Computed values

[r²SCAN+D3(BJ)] Hf2PtS2TeSe3 (Cm): atomic volume = 24 Å³/atom